Simulation summary

Formula & Space group & System & Theory & Remark & Result \\
\hline
ZnO & P63mc & wurtzite structure, in shear on (10-10) along [-12-10], other stresses relaxed & RPBE & - & true shear stress (at 1.4% shear strain) 0.57 GPa; true shear stress (at 3.5% shear strain) 1.43 GPa; true shear stress (at 7% shear strain) 2.81 GPa; true shear stress (at 10.5% shear strain) 4.11 GPa; true shear stress (at 14% shear strain) 5.27 GPa; true shear stress (at 17.5% shear strain) 6.25 GPa \\
GaAs & F-43m, #216 & ordered alloy with Al substituting for 1 of 4 Ga atoms, electrically neutral P-43m cell of Ga3AlAs4, shear loading along [11-2] on (111), fully relaxed apart from the imposed shear & r2SCAN & - & true shear stress (at 21% shear strain) 5.43 GPa; true shear stress (at 24.5% shear strain) 5.84 GPa; true shear stress (at 28% shear strain) 6.14 GPa; true shear stress (at 31.5% shear strain) 6.35 GPa; true shear stress (at 35% shear strain) 6.38 GPa; true shear stress (at 38.5% shear strain) 6.37 GPa \\
GaN & P63mc & ordered alloy with Sc on 1 of 2 Ga sites, wurtzite structure, neutral GaScN2 cell of symmetry P3m1, Sc fills whole (0001) planes, in shear on (10-10) along [-12-10], other stresses relaxed & r2SCAN & - & true shear stress (at 1.4% shear strain) 1.02 GPa; true shear stress (at 3.5% shear strain) 2.52 GPa; true shear stress (at 7% shear strain) 4.78 GPa; true shear stress (at 10.5% shear strain) 6.57 GPa; true shear stress (at 14% shear strain) 7.79 GPa; true shear stress (at 17.5% shear strain) 8.26 GPa \\
NiSi & Pnma, #62 & MnP-type phase, lattice parameters b < a < c, shear deformation in the (101)[010] system with relaxation of the other stresses & PBEsol & not well converged with the k-mesh, so an early peak may not be real; past the peak, where the crystal may have given way & true shear stress (at 11.8% shear strain) 11.8 GPa \\
Pt & Fm-3m & in shear on (111) along [1-10], other stresses relaxed & r2SCAN & a lower, probably false magnetic state was set aside; so low a stress is rough, and there may be a later peak; sensitive to the electronic smearing & true shear stress (at 1.4% shear strain) 0.60 GPa; true shear stress (at 2.4% shear strain) 0.97 GPa; true shear stress (at 3% shear strain) 1.10 GPa; true shear stress (at 3.5% shear strain) 1.20 GPa; true shear stress (at 4.4% shear strain) 1.25 GPa; true shear stress (at 5.2% shear strain) 1.20 GPa \\
AlN & P6_3mc, #186 & ordered alloy with In substituting for 1 of 8 Al atoms, hexagonal wurtzite, P3m1-symmetric Al7InN8 cell with no net charge, shear deformation in the (10-10)[-12-10] system, otherwise stress-free & r2SCAN & - & true shear stress (at 21% shear strain) 17.8 GPa; true shear stress (at 22.3% shear strain) 17.9 GPa; true shear stress (at 24.5% shear strain) 17.6 GPa; true shear stress (at 28% shear strain) 14.6 GPa \\
Ta & Im-3m & in shear on (112) along [-1-11], other stresses relaxed & r2SCAN & - & true shear stress (at 1.4% shear strain) 0.77 GPa; true shear stress (at 3.5% shear strain) 1.98 GPa; true shear stress (at 7% shear strain) 3.88 GPa; true shear stress (at 10.5% shear strain) 5.27 GPa; true shear stress (at 14% shear strain) 5.79 GPa \\
MoSi2 & I4/mmm, #139 & C11b-type structure, fully relaxed shear deformation in the (001)[110] system & RPBE & - & true shear stress (at 1.4% shear strain) 2.67 GPa; true shear stress (at 3.5% shear strain) 6.65 GPa; true shear stress (at 7% shear strain) 13.0 GPa; true shear stress (at 10.5% shear strain) 18.7 GPa; true shear stress (at 14% shear strain) 23.9 GPa; true shear stress (at 17.5% shear strain) 28.2 GPa \\
Cu & Fm-3m, #225 & [11-2] shear on (111) at fixed hydrostatic p = 8 GPa, other σij relaxed, σ and ε taken with respect to the unsheared state at p & r2SCAN & - & true shear stress (at 1.4% shear strain) 0.57 GPa; true shear stress (at 3.5% shear strain) 1.28 GPa; true shear stress (at 7% shear strain) 2.14 GPa; true shear stress (at 10.5% shear strain) 2.58 GPa; true shear stress (at 11.4% shear strain) 2.62 GPa; true shear stress (at 12.2% shear strain) 2.64 GPa \\
Ru & P6_3/mmc, #194 & fully relaxed (0001)[1-100] shear deformation & r2SCAN & - & true shear stress (at 1.4% shear strain) 2.78 GPa; true shear stress (at 3.5% shear strain) 6.85 GPa; true shear stress (at 7% shear strain) 12.9 GPa; true shear stress (at 10.5% shear strain) 16.9 GPa; true shear stress (at 12.2% shear strain) 17.8 GPa; true shear stress (at 14% shear strain) 17.5 GPa \\
InP & F-43m, #216 & fully relaxed (111)[-1-12] shear deformation & PBEsol & past the first instability in r2SCAN & true shear stress (at 31.5% shear strain) 7.88 GPa; true shear stress (at 35% shear strain) 7.59 GPa \\
SiC & P63mc & 4H polytype, in shear on (11-20) along [0001], other stresses relaxed & r2SCAN & past the first instability in r2SCAN & true shear stress (at 35% shear strain) 45.5 GPa; true shear stress (at 36.5% shear strain) 46.0 GPa; true shear stress (at 38.5% shear strain) 45.3 GPa \\
Si & Fd-3m, #227 & ordered alloy with O substituting for 1 of 16 Si atoms, neutral Imm2 Si15O cell, (111)[11-2] shear, other stress components relaxed & r2SCAN & the cell distorts with no load, and only one orientation of that was followed & true shear stress (at 21% shear strain) 6.87 GPa; true shear stress (at 24.5% shear strain) 7.28 GPa; true shear stress (at 28% shear strain) 7.48 GPa; true shear stress (at 31.5% shear strain) 7.56 GPa; true shear stress (at 35% shear strain) 7.36 GPa \\
AlNi & Pm-3m, #221 & fully relaxed (123)[11-1] shear deformation & r2SCAN & - & true shear stress (at 21% shear strain) 11.1 GPa; true shear stress (at 24.5% shear strain) 11.9 GPa; true shear stress (at 27% shear strain) 12.2 GPa; true shear stress (at 28% shear strain) 12.1 GPa; true shear stress (at 29.8% shear strain) 11.9 GPa; true shear stress (at 31.5% shear strain) 11.2 GPa \\
TaLiO3 & R3c, #161 & LiNbO3 prototype, fully relaxed shear in the (11-20)[1-100] slip system & r2SCAN & - & true shear stress (at 1.4% shear strain) 1.31 GPa; true shear stress (at 3.5% shear strain) 3.31 GPa; true shear stress (at 7% shear strain) 6.37 GPa; true shear stress (at 10.5% shear strain) 9.06 GPa; true shear stress (at 14% shear strain) 11.0 GPa \\
Au & Fm-3m & in shear on (001) along [110], other stresses relaxed & RPBE & - & true shear stress (at 1.4% shear strain) 0.29 GPa; true shear stress (at 3.5% shear strain) 0.70 GPa; true shear stress (at 7% shear strain) 1.19 GPa \\
Fe & Im-3m, #229 & fully relaxed (112)[-1-11] shear deformation & PBEsol & functionals differ widely for this metal & true shear stress (at 19% shear strain) 8.84 GPa; true shear stress (at 21% shear strain) 8.72 GPa; true shear stress (at 24.5% shear strain) 7.59 GPa \\
TaN & P-6m2, #187 & WC prototype, fully relaxed shear in the (10-10)[0001] slip system & RPBE & - & true shear stress (at 1.4% shear strain) 3.12 GPa; true shear stress (at 3.5% shear strain) 7.72 GPa; true shear stress (at 7% shear strain) 14.9 GPa; true shear stress (at 10.5% shear strain) 20.6 GPa; true shear stress (at 12.2% shear strain) 22.5 GPa; true shear stress (at 14% shear strain) 23.4 GPa \\
Rh & Fm-3m & under a constant hydrostatic pressure of 8 GPa, in shear on (111) along [11-2], other stresses relaxed, stress and strain counted from the hydrostatic state & PBEsol & - & true shear stress (at 1.4% shear strain) 2.27 GPa; true shear stress (at 3.5% shear strain) 5.49 GPa; true shear stress (at 7% shear strain) 10.1 GPa; true shear stress (at 10.5% shear strain) 13.4 GPa; true shear stress (at 12.2% shear strain) 14.4 GPa; true shear stress (at 14% shear strain) 14.9 GPa \\
HfN & Fm-3m, #225 & fully relaxed (001)[110] shear deformation & r2SCAN & - & true shear stress (at 21% shear strain) 27.4 GPa; true shear stress (at 24.5% shear strain) 29.8 GPa; true shear stress (at 28% shear strain) 30.8 GPa; true shear stress (at 31.5% shear strain) 30.1 GPa \\
CeO2 & Fm-3m, #225 & CaF2-type, under pure shear stress on (001) along [110] & RPBE & - & true shear stress (at 1.4% shear strain) 0.56 GPa; true shear stress (at 3.5% shear strain) 1.40 GPa; true shear stress (at 7% shear strain) 2.73 GPa; true shear stress (at 10.5% shear strain) 3.96 GPa; true shear stress (at 14% shear strain) 5.01 GPa; true shear stress (at 17.5% shear strain) 5.85 GPa \\
TiSi2 & Fddd & C54 structure, axes b < a < c, in shear on (011) along [01-1], other stresses relaxed & PBEsol & - & true shear stress (at 1.4% shear strain) 1.95 GPa; true shear stress (at 3.5% shear strain) 4.79 GPa; true shear stress (at 7% shear strain) 9.16 GPa; true shear stress (at 10.5% shear strain) 13.3 GPa; true shear stress (at 14% shear strain) 17.2 GPa; true shear stress (at 17.5% shear strain) 20.0 GPa \\
Ga2O3 & C2/m, #12 & isostructural with β-Ga2O3, a > c > b, 104° between a and c, shear plane (100), shear direction [001], remaining stresses relaxed & RPBE & - & true shear stress (at 1.4% shear strain) 1.02 GPa; true shear stress (at 3.5% shear strain) 2.57 GPa; true shear stress (at 7% shear strain) 5.13 GPa; true shear stress (at 10.5% shear strain) 7.66 GPa; true shear stress (at 14% shear strain) 10.0 GPa; true shear stress (at 17.5% shear strain) 12.0 GPa \\
BN & F-43m, #216 & fully relaxed (111)[1-10] shear deformation & PBEsol & - & true shear stress (at 21% shear strain) 61.2 GPa; true shear stress (at 24.5% shear strain) 67.4 GPa; true shear stress (at 28% shear strain) 72.3 GPa; true shear stress (at 31.5% shear strain) 74.6 GPa \\